{"formula": "CuAl3Sb2Te2", "sg": "P-4m2, No. 115", "xc": "HSE", "calculated band gap Eg [eV]": 1.64}
{"formula": "Al2GeTe", "sg": "I-42d, No. 122", "xc": "DD-r2SCANH with spin-orbit coupling", "calculated band gap Eg [eV]": 1.61}